CsInI2 (C2/c) by r²SCAN → I-site bond length averaged over the 5 nearest neighbours 3.653 Å